Relaxed structures from a DFT study of an ordered monolayer of the phosphonic acid C6H6F9O3P (R-PO(OH)2 → RPO3H* + ½ H2, R = 1H,1H,2H,2H-perfluorohexyl) on bare Ru(0001)

They can include metastable forms, forms that only their symmetry keeps from distorting, and reference structures, such as a clean host or a free molecule. Many lattices were held, and may come from another functional. Learned potentials proposed many of the starting structures, and made any amorphous part.

A slab (12 C, 18 F, 10 H, 6 O, 2 P and 40 Ru atoms), relaxed in rev-vdW-DF2 with the first 20 atoms held:
88
Lattice="-8.091 -4.6713 0 1.3485 -7.007 0 0 0 36" pbc="T T F"
Ru -6.742 -10.121 1
Ru -5.394 -7.786 1
Ru -2.697 -7.786 1
Ru -6.743 -5.45 1
Ru -4.045 -5.45 1
Ru -1.348 -5.45 1
Ru -5.394 -3.114 1
Ru -2.697 -3.114 1
Ru 0 -3.114 1
Ru -1.349 -0.779 1
Ru -6.743 -8.564 3.126
Ru -4.046 -8.564 3.126
Ru -5.394 -6.228 3.126
Ru -2.697 -6.228 3.126
Ru 0 -6.228 3.126
Ru -6.743 -3.893 3.126
Ru -4.046 -3.893 3.126
Ru -1.349 -3.893 3.126
Ru -2.697 -1.557 3.126
Ru 0 -1.557 3.126
Ru -6.743 -10.124 5.28
Ru -5.392 -7.785 5.278
Ru -2.697 -7.788 5.279
Ru -4.042 -5.451 5.275
Ru -1.346 -5.45 5.278
Ru -6.741 -5.449 5.27
Ru -5.391 -3.116 5.273
Ru -2.695 -3.113 5.269
Ru 0.004 -3.116 5.276
Ru -1.346 -0.78 5.273
Ru -6.731 -8.575 7.341
Ru -2.686 -6.239 7.341
Ru -6.738 -3.916 7.311
Ru -4.066 -3.865 7.309
Ru -2.691 -1.58 7.311
Ru -0.021 -1.529 7.309
Ru -4.023 -8.602 7.362
Ru 0.023 -6.267 7.362
Ru -5.408 -6.193 7.356
Ru -1.364 -3.857 7.356
O -6.592 -8.641 9.514
O -2.547 -6.305 9.515
O -5.585 -6.237 9.496
O -1.541 -3.901 9.496
O -4.11 -8.314 9.828
H -3.387 -7.586 9.846
O -0.065 -5.978 9.829
H 0.657 -5.25 9.847
P -5.562 -7.647 10.075
P -1.517 -5.311 10.075
H -3.895 -4.553 11.449
H 0.154 -2.21 11.446
C -5.866 -7.51 11.845
H -6.813 -5.547 11.773
C -1.822 -5.173 11.845
H -2.775 -3.214 11.77
C -7.072 -6.576 12.063
C -3.031 -4.243 12.063
H -6.053 -8.521 12.245
H -2.005 -6.184 12.246
H -4.97 -7.113 12.347
H -0.927 -4.773 12.347
F -5.718 -3.675 13.194
F -1.671 -1.339 13.19
F -2.922 -9.022 13.374
F 1.126 -6.686 13.371
C -7.499 -6.599 13.515
C -3.454 -4.264 13.517
F -3.913 -5.528 13.845
F 0.132 -3.192 13.841
C -4.593 -3.256 13.865
C -0.547 -0.92 13.862
F -6.433 -6.344 14.343
F -2.387 -4.006 14.342
F -5.812 -9.319 14.956
F -1.767 -6.985 14.955
C -4.923 -3.103 15.388
C -0.877 -0.765 15.385
F -4.307 -7.832 15.533
F -0.262 -5.495 15.522
C -4.722 -9.101 15.726
C -0.676 -6.764 15.722
F -5.262 -4.324 15.883
F -1.215 -1.986 15.88
F -7.864 -4.988 16.048
F -3.818 -2.655 16.051
F -5.069 -9.252 17.022
F -1.02 -6.91 17.019

A slab (12 C, 18 F, 10 H, 6 O, 2 P and 40 Ru atoms), relaxed in rev-vdW-DF2 with the first 20 atoms held:
88
Lattice="-8.091 -4.6713 0 1.3485 -7.007 0 0 0 36" pbc="T T F"
Ru -6.742 -10.121 1
Ru -5.394 -7.786 1
Ru -2.697 -7.786 1
Ru -6.743 -5.45 1
Ru -4.045 -5.45 1
Ru -1.348 -5.45 1
Ru -5.394 -3.114 1
Ru -2.697 -3.114 1
Ru 0 -3.114 1
Ru -1.349 -0.779 1
Ru -6.743 -8.564 3.126
Ru -4.046 -8.564 3.126
Ru -5.394 -6.228 3.126
Ru -2.697 -6.228 3.126
Ru 0 -6.228 3.126
Ru -6.743 -3.893 3.126
Ru -4.046 -3.893 3.126
Ru -1.349 -3.893 3.126
Ru -2.697 -1.557 3.126
Ru 0 -1.557 3.126
Ru -6.742 -10.117 5.287
Ru -4.048 -10.121 5.287
Ru -5.397 -7.787 5.293
Ru -2.708 -7.788 5.26
Ru -6.739 -5.451 5.271
Ru -1.355 -5.458 5.264
Ru -4.048 -5.448 5.287
Ru -2.699 -3.118 5.273
Ru 0.006 -3.116 5.278
Ru -1.347 -0.784 5.259
Ru -4.024 -8.56 7.316
Ru -0.018 -6.262 7.321
Ru -1.345 -3.846 7.3
Ru -2.684 -1.574 7.302
Ru -0.031 -1.587 7.305
Ru -5.408 -10.906 7.353
Ru -6.752 -8.552 7.382
Ru -5.395 -6.242 7.361
Ru -2.695 -6.249 7.356
Ru -4.026 -3.847 7.36
O -5.641 -11.033 9.547
O -3.863 -3.789 9.536
O -6.831 -8.721 9.58
O -0.047 -6.303 9.58
O -2.679 -6.119 9.569
O -5.23 -5.959 9.691
H -1.002 -6.029 9.79
H -5.993 -5.286 9.769
P -6.801 -10.16 10.052
P -3.821 -5.214 10.062
H -3.318 -7.382 11.83
H -7.726 -5.395 11.794
C -6.811 -10.249 11.85
C -3.75 -5.231 11.865
H -2.771 -4.802 12.143
H -5.841 -9.84 12.181
H 0.039 -7.335 12.239
H 0.497 -4.907 12.242
H -4.523 -4.558 12.268
H -4.963 -6.971 12.369
C 1.086 -7.017 12.354
C -3.909 -6.658 12.417
F -7.468 -7.083 13.78
C -7.972 -4.77 13.817
F -2.992 -9.057 13.864
C -3.434 -6.727 13.855
F -2.065 -6.498 13.903
F -6.618 -4.499 13.96
F -1.464 -1.817 14.237
F -5.047 -8.389 14.373
C -3.715 -8.101 14.54
F 0.786 -6.158 14.542
C -0.15 -1.493 14.457
F -4.029 -5.743 14.606
F 0.603 -3.971 16.037
C 0.147 -1.615 15.987
C -3.39 -8.195 16.065
F -4.256 -3.547 16.132
F -6.624 -6.013 16.195
F -2.077 -7.876 16.255
F -1.449 -3.34 16.506
C -0.143 -3.012 16.624
F -4.946 -9.926 16.662
C -3.639 -9.59 16.728
F -4.166 -7.299 16.741
F -0.609 -0.704 16.663
F 0.173 -2.958 17.937
F -3.276 -9.513 18.028

A slab (12 C, 18 F, 10 H, 6 O, 2 P and 40 Ru atoms), relaxed in rev-vdW-DF2 with the first 20 atoms held:
88
Lattice="-8.091 -4.6713 0 1.3485 -7.007 0 0 0 36" pbc="T T F"
Ru -6.742 -10.121 1
Ru -5.394 -7.786 1
Ru -2.697 -7.786 1
Ru -6.743 -5.45 1
Ru -4.045 -5.45 1
Ru -1.348 -5.45 1
Ru -5.394 -3.114 1
Ru -2.697 -3.114 1
Ru 0 -3.114 1
Ru -1.349 -0.779 1
Ru -6.743 -8.564 3.126
Ru -4.046 -8.564 3.126
Ru -5.394 -6.228 3.126
Ru -2.697 -6.228 3.126
Ru 0 -6.228 3.126
Ru -6.743 -3.893 3.126
Ru -4.046 -3.893 3.126
Ru -1.349 -3.893 3.126
Ru -2.697 -1.557 3.126
Ru 0 -1.557 3.126
Ru -6.748 -10.126 5.266
Ru -5.396 -7.797 5.282
Ru -2.701 -7.783 5.273
Ru -6.746 -5.456 5.283
Ru -4.053 -5.455 5.286
Ru -1.352 -5.454 5.275
Ru -5.397 -3.117 5.261
Ru -2.694 -3.121 5.257
Ru 0.006 -3.114 5.283
Ru -1.345 -0.779 5.281
Ru -4.058 -8.569 7.318
Ru -1.389 -8.568 7.314
Ru -5.389 -6.207 7.327
Ru 0.025 -6.236 7.306
Ru -6.727 -3.898 7.325
Ru -4.084 -3.913 7.308
Ru -1.368 -3.897 7.33
Ru -6.727 -8.598 7.379
Ru -2.712 -6.222 7.374
Ru 0.005 -1.532 7.383
O -1.996 -8.74 9.32
O -6.851 -8.627 9.539
O -2.375 -6.193 9.61
O -1.349 -3.881 9.583
O -0.086 -1.717 9.578
H -1.63 -4.864 9.777
P 0.039 -3.177 10.057
P -1.971 -7.535 10.267
H -1.14 -0.822 10.377
O -0.535 -7.38 10.924
H -4.114 -7.989 11.101
H -3.929 -3.048 11.419
C -3.122 -7.947 11.588
C 0.044 -3.164 11.86
H 0.284 -5.326 12.088
C -2.756 -9.305 12.207
H -7.023 -7.557 12.16
H -1.399 -4.76 12.202
H -0.63 -2.359 12.197
H -3.146 -7.149 12.343
F -4.993 -10.136 12.365
C -0.357 -4.512 12.461
H -3.188 -2.209 12.814
F -4.265 -4.991 12.991
C -3.861 -9.824 13.106
F -6.649 -5.58 13.817
C -4.792 -4.093 13.896
F -4.224 -8.863 14.019
C -0.251 -4.489 13.973
F -1.941 -6.143 14.118
F 0.167 -6.82 14.16
F -7.053 -8.887 14.36
F -1.051 -3.493 14.507
C -0.69 -5.845 14.607
C -5.917 -4.825 14.695
F -3.802 -3.735 14.768
F -6.735 -3.907 15.279
F -4.416 -6.569 15.376
C -5.408 -5.772 15.831
F -1.869 -8.05 16.102
C -0.77 -5.91 16.165
F -6.431 -6.546 16.25
F -1.868 -5.21 16.57
F -1.076 -1.027 16.602
C -0.891 -7.363 16.739
F 0.341 -5.341 16.714
F -4.951 -5.055 16.879
F -1.196 -7.29 18.052

A slab (12 C, 18 F, 10 H, 6 O, 2 P and 40 Ru atoms), relaxed in rev-vdW-DF2 with the first 20 atoms held:
88
Lattice="1.3485 11.6784 0 -5.394 0 0 0 0 36" pbc="T T F"
Ru -2.697 1.557 1
Ru 0 1.557 1
Ru -4.045 3.893 1
Ru -1.348 3.893 1
Ru -2.697 6.228 1
Ru 0 6.228 1
Ru -4.045 8.564 1
Ru -1.349 8.564 1
Ru -2.697 10.9 1
Ru 0 10.9 1
Ru -4.045 0.779 3.126
Ru -1.349 0.779 3.126
Ru -2.697 3.114 3.126
Ru 0 3.114 3.126
Ru -4.045 5.45 3.126
Ru -1.349 5.45 3.126
Ru -2.697 7.786 3.126
Ru 0 7.786 3.126
Ru -4.045 10.121 3.126
Ru -1.349 10.121 3.126
Ru -2.699 1.562 5.276
Ru 0.002 1.554 5.268
Ru -4.046 3.897 5.277
Ru -1.359 3.894 5.276
Ru -2.699 6.22 5.259
Ru 0.002 6.228 5.259
Ru -4.044 8.566 5.275
Ru -1.347 8.556 5.26
Ru -2.696 10.902 5.267
Ru 0.012 10.903 5.273
Ru -4.047 0.785 7.294
Ru -1.352 0.776 7.35
Ru -0.01 3.142 7.331
Ru -4.059 5.469 7.312
Ru -1.337 5.476 7.308
Ru 0.003 7.74 7.307
Ru -1.32 10.118 7.304
Ru -2.724 3.137 7.367
Ru -2.693 7.759 7.354
Ru -4.027 10.143 7.354
O -2.632 7.91 9.492
O -1.249 10.01 9.524
O -3.828 10.229 9.543
O -1.472 0.781 9.604
O -2.734 3.046 9.623
O -0.197 3.054 9.608
H -0.945 10.93 9.801
H -4.665 2.811 9.889
P -2.677 9.345 9.997
P -1.532 2.229 10.092
H -0.742 8.043 11.581
H -4.926 1.145 11.843
C -2.537 9.288 11.798
C -1.414 2.295 11.893
H -1.112 3.328 12.139
H -2.199 7.155 12.057
H -2.111 10.244 12.147
C -1.651 8.098 12.203
H -3.544 9.199 12.235
H -2.419 2.153 12.318
H -0.903 0.275 12.547
C -0.43 1.266 12.474
F 0.681 6.822 13.414
C -1.216 8.215 13.647
F -4.544 2.824 13.73
F -0.36 9.3 13.786
F -3.399 0.388 13.889
C 0.034 1.707 13.853
F -1.25 5.854 13.929
C -0.462 6.953 14.169
F -2.295 8.451 14.467
C -4.553 0.613 14.616
F -1.04 2.076 14.625
F -3.935 11.136 14.603
F -3.644 5.382 15.433
C -0.07 6.948 15.682
F 0.754 8.008 15.922
C -4.16 0.923 16.096
F -3.379 2.041 16.118
F -0.178 4.592 16.135
F -0.922 11.103 16.149
C -4.738 5.654 16.181
F -1.196 7.081 16.441
F 0.103 1.157 16.821
C -2.036 11.455 16.83
F -2.819 10.366 16.976
F -4.35 5.845 17.46
F -3.022 0.222 18.052

A slab (6 C, 9 F, 5 H, 3 O, 1 P and 24 Ru atoms), relaxed in rev-vdW-DF2 with the first 12 atoms held:
48
Lattice="-1.3485 7.007 0 -5.394 0 0 0 0 36" pbc="T T F"
Ru -5.394 1.557 1
Ru -2.697 1.557 1
Ru -4.045 3.893 1
Ru -1.349 3.893 1
Ru -5.394 6.228 1
Ru -2.697 6.228 1
Ru -4.045 0.779 3.126
Ru -1.349 0.779 3.126
Ru -5.394 3.114 3.126
Ru -2.697 3.114 3.126
Ru -4.045 5.45 3.126
Ru -1.349 5.45 3.126
Ru -5.393 1.553 5.269
Ru -2.696 1.554 5.274
Ru -4.035 3.891 5.269
Ru -1.351 3.896 5.271
Ru -5.392 6.221 5.263
Ru -2.692 6.231 5.256
Ru -1.352 0.741 7.309
Ru -5.397 3.142 7.324
Ru -4.027 5.472 7.305
Ru -1.365 5.468 7.307
Ru -4.055 0.741 7.371
Ru -2.686 3.131 7.357
O -4.153 0.824 9.565
O -2.738 3.02 9.559
O -5.268 3.174 9.585
H -0.796 2.908 9.86
P -3.971 2.251 10.044
H -4.219 4.516 11.609
C -4.048 2.328 11.846
H -4.986 1.83 12.14
H -3.231 1.708 12.249
F -1.634 3.946 12.204
C -4.019 3.771 12.395
F -3.026 6.43 12.624
C -2.712 4.107 13.066
F -5.85 6.308 13.101
H -4.794 3.891 13.161
C -2.65 5.565 13.621
F -2.497 3.251 14.127
C -1.271 6.037 14.165
F -0.67 1.293 14.435
F -3.549 5.662 14.649
F -6.113 5.041 14.919
C -5.36 0.314 15.057
F -4.097 0.758 15.254
F -0.527 0.062 16.254

A slab (6 C, 9 F, 5 H, 3 O, 1 P and 24 Ru atoms), relaxed in rev-vdW-DF2 with the first 12 atoms held:
48
Lattice="-1.3485 7.007 0 -5.394 0 0 0 0 36" pbc="T T F"
Ru -5.394 1.557 1
Ru -2.697 1.557 1
Ru -4.045 3.893 1
Ru -1.349 3.893 1
Ru -5.394 6.228 1
Ru -2.697 6.228 1
Ru -4.045 0.779 3.126
Ru -1.349 0.779 3.126
Ru -5.394 3.114 3.126
Ru -2.697 3.114 3.126
Ru -4.045 5.45 3.126
Ru -1.349 5.45 3.126
Ru -5.396 1.551 5.256
Ru -2.693 1.557 5.275
Ru -4.042 3.893 5.274
Ru -1.354 3.888 5.272
Ru -5.391 6.226 5.263
Ru -2.694 6.226 5.254
Ru -4.052 0.751 7.311
Ru -5.379 3.146 7.31
Ru -1.325 5.45 7.317
Ru -4.064 5.458 7.316
Ru -1.334 0.765 7.37
Ru -2.71 3.126 7.367
O -1.158 0.989 9.468
O -2.729 3.072 9.492
H -4.009 0.384 10.108
P -2.143 1.873 10.246
C -3.446 0.836 10.947
H -3.548 6.075 11.286
H -4.141 1.491 11.496
H -1.13 3.351 11.508
O -1.389 2.405 11.555
F -5.972 5.194 11.623
C -4.19 6.769 11.858
H -2.216 0.23 12.634
C -5.251 5.951 12.557
F -4.048 3.941 12.937
F -6.177 6.748 13.189
C -4.657 4.969 13.618
F -1.387 3.937 13.977
F -3.703 5.639 14.335
C -5.666 4.365 14.644
F -4.978 2.062 14.682
C -5.123 3.152 15.467
F -6.026 5.335 15.531
F -3.93 3.451 16.03
F -0.613 2.86 16.446

A slab (6 C, 9 F, 5 H, 3 O, 1 P and 24 Ru atoms), relaxed in rev-vdW-DF2 with the first 12 atoms held:
48
Lattice="-1.3485 7.007 0 -5.394 0 0 0 0 36" pbc="T T F"
Ru -5.394 1.557 1
Ru -2.697 1.557 1
Ru -4.045 3.893 1
Ru -1.349 3.893 1
Ru -5.394 6.228 1
Ru -2.697 6.228 1
Ru -4.045 0.779 3.126
Ru -1.349 0.779 3.126
Ru -5.394 3.114 3.126
Ru -2.697 3.114 3.126
Ru -4.045 5.45 3.126
Ru -1.349 5.45 3.126
Ru -5.385 1.556 5.27
Ru -2.701 1.56 5.272
Ru -4.042 3.894 5.255
Ru -1.346 3.885 5.262
Ru -5.393 6.226 5.274
Ru -2.696 6.225 5.269
Ru -1.354 0.805 7.325
Ru -5.375 3.136 7.306
Ru -2.715 3.132 7.307
Ru -4.049 5.414 7.308
Ru -4.036 0.797 7.365
Ru -1.358 5.414 7.364
O -1.462 5.488 9.539
O -4.099 0.682 9.595
O -1.23 0.826 9.584
H -2.155 0.582 9.867
P -6.687 6.909 10.046
H -4.84 1.987 11.949
C -1.352 6.867 11.852
F -2.069 2.115 11.973
H -5.889 6.238 12.145
H -2.248 6.298 12.143
C -5.315 1.216 12.577
C -1.269 1.738 13.034
F -2.946 4.311 13.269
F -5.675 3.865 13.411
H -4.695 1.109 13.48
F -1.974 0.754 13.714
C -1.128 2.957 13.999
C -2.428 3.715 14.385
F -3.331 2.816 14.873
F -1.342 5.748 15.086
F -0.558 2.505 15.16
C -2.266 4.833 15.469
F -3.457 5.458 15.615
F -1.902 4.316 16.658

A slab (6 C, 9 F, 5 H, 3 O, 1 P and 28 Ru atoms), relaxed in rev-vdW-DF2 with the first 14 atoms held:
52
Lattice="-5.394 -4.6713 0 1.3485 -7.007 0 0 0 36" pbc="T T F"
Ru -4.045 -10.121 1
Ru -2.697 -7.786 1
Ru 0 -7.786 1
Ru -4.045 -5.45 1
Ru -1.348 -5.45 1
Ru -2.697 -3.114 1
Ru 0 -3.114 1
Ru -4.045 -8.564 3.126
Ru -1.348 -8.564 3.126
Ru -2.697 -6.228 3.126
Ru 0 -6.228 3.126
Ru -4.045 -3.893 3.126
Ru -1.348 -3.893 3.126
Ru 0 -1.557 3.126
Ru -4.047 -10.119 5.267
Ru -2.7 -7.789 5.265
Ru 0.008 -7.784 5.286
Ru -4.046 -5.455 5.278
Ru -1.343 -5.452 5.28
Ru -2.696 -3.114 5.282
Ru 0.005 -3.116 5.261
Ru -4.04 -8.571 7.322
Ru -2.709 -6.202 7.321
Ru -4.01 -3.887 7.321
Ru -1.366 -3.917 7.318
Ru -1.385 -8.571 7.351
Ru 0.006 -6.197 7.372
Ru 0.03 -1.589 7.369
O 0.012 -6.303 9.537
O -0.031 -1.579 9.533
O -1.268 -8.459 9.674
H -2.626 -2.42 9.87
P 0.169 -7.726 10.042
F -2.106 -3.6 11.434
C 0.254 -7.675 11.849
H 1.041 -6.934 12.066
H 0.116 -2.476 12.071
H -0.689 -7.254 12.221
F -2.724 -5.929 12.633
C -0.734 -1.978 12.565
C -1.873 -2.974 12.656
F -1.705 -9.36 13.011
F -0.402 -4.693 13.374
H -0.432 -1.744 13.598
C -1.599 -4.104 13.696
C -2.675 -5.231 13.807
F -3.903 -4.668 14.033
F -3.389 -7.238 14.848
F -1.225 -6.853 14.846
F -1.473 -3.522 14.932
C -2.444 -6.273 14.953
F -2.551 -5.699 16.167

A slab (6 C, 9 F, 5 H, 3 O, 1 P and 28 Ru atoms), relaxed in rev-vdW-DF2 with the first 14 atoms held:
52
Lattice="-5.394 -4.6713 0 1.3485 -7.007 0 0 0 36" pbc="T T F"
Ru -4.045 -10.121 1
Ru -2.697 -7.786 1
Ru 0 -7.786 1
Ru -4.045 -5.45 1
Ru -1.348 -5.45 1
Ru -2.697 -3.114 1
Ru 0 -3.114 1
Ru -4.045 -8.564 3.126
Ru -1.348 -8.564 3.126
Ru -2.697 -6.228 3.126
Ru 0 -6.228 3.126
Ru -4.045 -3.893 3.126
Ru -1.348 -3.893 3.126
Ru 0 -1.557 3.126
Ru -4.044 -10.125 5.278
Ru -2.698 -7.781 5.278
Ru 0.006 -7.786 5.265
Ru -4.045 -5.456 5.264
Ru -1.347 -5.457 5.286
Ru -2.695 -3.115 5.28
Ru 0.002 -3.111 5.268
Ru -4.015 -8.563 7.32
Ru -1.359 -8.592 7.319
Ru -4.056 -3.869 7.317
Ru -1.349 -3.86 7.348
Ru -0.001 -1.568 7.323
Ru -2.728 -6.24 7.377
Ru 0.036 -6.248 7.371
O -2.619 -6.194 9.542
O 0.011 -6.176 9.546
O -1.396 -4.007 9.659
H -0.58 -3.493 9.874
P -1.311 -5.612 10.046
F 0.424 -2.999 11.516
C -1.336 -5.687 11.856
H -1.341 -6.766 12.088
H -2.304 -5.285 12.184
H 0.801 -5.341 12.211
C -0.173 -5.038 12.626
C -0.206 -3.517 12.645
F -1.498 -3.029 12.64
F -4.745 -5.389 12.847
H -0.212 -5.39 13.668
F -3.556 -7.881 13.818
C 0.505 -2.887 13.882
C -5.027 -6.006 14.034
F -0.923 -1.037 14.381
F -2.8 -5.442 14.77
F -0.016 -3.451 15.017
C -4.106 -5.352 15.117
F -4.427 -4.04 15.214
F -4.28 -5.934 16.32

A slab (6 C, 9 F, 5 H, 3 O, 1 P and 28 Ru atoms), relaxed in rev-vdW-DF2 with the first 14 atoms held:
52
Lattice="-5.394 -4.6713 0 1.3485 -7.007 0 0 0 36" pbc="T T F"
Ru -4.045 -10.121 1
Ru -2.697 -7.786 1
Ru 0 -7.786 1
Ru -4.045 -5.45 1
Ru -1.348 -5.45 1
Ru -2.697 -3.114 1
Ru 0 -3.114 1
Ru -4.045 -8.564 3.126
Ru -1.348 -8.564 3.126
Ru -2.697 -6.228 3.126
Ru 0 -6.228 3.126
Ru -4.045 -3.893 3.126
Ru -1.348 -3.893 3.126
Ru 0 -1.557 3.126
Ru -4.043 -10.128 5.263
Ru -2.697 -7.784 5.281
Ru 0.012 -7.787 5.271
Ru -1.348 -5.452 5.28
Ru -4.04 -5.45 5.266
Ru -2.694 -3.122 5.274
Ru -0.004 -3.111 5.278
Ru -4.014 -8.585 7.323
Ru -1.387 -8.537 7.323
Ru -2.693 -6.247 7.323
Ru -0.008 -6.235 7.326
Ru -4.06 -3.867 7.328
Ru -1.355 -3.913 7.373
Ru 0.003 -1.536 7.377
O -1.284 -3.908 9.491
O -0.391 -1.474 9.457
H -3.644 -8.12 9.898
P -0.521 -2.799 10.225
C -4.282 -7.978 10.794
F -1.469 -7.2 10.979
H -3.681 -5.915 11.201
H -4.372 -8.947 11.305
O -1.194 -2.547 11.643
C -3.699 -6.893 11.713
H -2.158 -2.383 11.661
C -2.282 -7.232 12.091
F 0.599 -6.45 12.428
F -2.219 -8.545 12.587
H -4.302 -6.791 12.627
F -1.811 -5.017 12.757
C -1.673 -6.309 13.187
C -0.172 -6.542 13.557
F -0.033 -7.792 14.086
F 0.42 -4.271 14.1
F -2.418 -6.467 14.327
C 0.434 -5.534 14.588
F -3.673 -10.558 14.819
F -0.24 -5.559 15.755

A slab (6 C, 9 F, 5 H, 3 O, 1 P and 28 Ru atoms), relaxed in rev-vdW-DF2 with the first 14 atoms held:
52
Lattice="-5.394 -4.6713 0 1.3485 -7.007 0 0 0 36" pbc="T T F"
Ru -4.045 -10.121 1
Ru -2.697 -7.786 1
Ru 0 -7.786 1
Ru -4.045 -5.45 1
Ru -1.348 -5.45 1
Ru -2.697 -3.114 1
Ru 0 -3.114 1
Ru -4.045 -8.564 3.126
Ru -1.348 -8.564 3.126
Ru -2.697 -6.228 3.126
Ru 0 -6.228 3.126
Ru -4.045 -3.893 3.126
Ru -1.348 -3.893 3.126
Ru 0 -1.557 3.126
Ru -4.049 -10.12 5.273
Ru -2.693 -7.796 5.264
Ru 0.001 -7.789 5.257
Ru -1.347 -5.456 5.281
Ru -4.041 -5.45 5.282
Ru -2.698 -3.115 5.278
Ru 0.011 -3.112 5.278
Ru -4.051 -8.572 7.32
Ru -1.325 -8.552 7.321
Ru 0.01 -6.242 7.32
Ru -0.023 -1.553 7.32
Ru -2.69 -6.269 7.361
Ru -4.07 -3.875 7.371
Ru -1.309 -3.867 7.355
O -2.667 -6.213 9.502
O -3.977 -3.938 9.529
O -1.467 -3.936 9.738
H -0.627 -4.437 9.879
P -2.84 -4.803 10.047
F -4.191 -7.802 11.28
C -2.923 -4.868 11.849
H -5.026 -5.512 11.898
H -1.96 -5.244 12.22
H -3.018 -3.824 12.186
C -4.081 -5.69 12.436
C -3.841 -7.196 12.467
F 0.447 -5.356 12.546
F -2.51 -7.49 12.702
F -0.599 -2.919 13.388
H -4.233 -5.365 13.477
C -4.668 -7.89 13.597
C 0.859 -4.769 13.714
F -3.223 -9.765 13.925
F -4.294 -7.356 14.804
F 0.221 -6.784 14.784
F -1.281 -5.181 14.753
C 0.042 -5.442 14.869
F 0.467 -5.026 16.077
